crystal  space group  system  method  remark  magnetic moment [Bohr magnetons per atom]
hexagonal Eu2IrAl3 intermetallic  P63/mmc  -  PBE+U  -  2.40
cubic lanthanum ruthenium bismuth oxide La2RuBiO6  Fm-3m  -  DFT (PBE)  -  0.10
GdNiSb  F-43m  -  DFT (PBE)  -  2.33
VW2MoS8  P3m1  at 1 GPa  PBE+D3(BJ)  -  0.06
cubic cobalt monogermanide  Pm-3m  -  HSE06 hybrid DFT  -  0.51
monoclinic VSeO4  P21/c  FM state  PBE0  -  0.17
Pb7Bi2VO12  C2  -  PBE+U  -  0.04
trigonal Na2Mn2Sb2O7  P-3m1  -  PBE+U  -  0.61
Na2NiO2  I4/mmm  -  r2SCAN meta-GGA  not the ground state  0.40
rhombohedral bismuth ruthenium iron oxide Bi2RuFeO6  R3  +1.2% [0001] uniaxial strain  DFT (PBEsol)  -  0.39
trigonal Co7GeSi  P3m1  -  r2SCAN+rVV10  -  1.19
orthorhombic copper zinc oxide Cu2Zn3O5  Imm2  -  DFT (PBE)  -  0.19